Compound	Space group	System	Theory	Magnetization M [μB/atom]
NbAlCr2Se6	R3	biaxially strained by +0.75% in the (0001) plane	revPBE	0.4
MnO2	P4_2nm	uniaxially strained by -0.5% along [110]	PBE0	0.0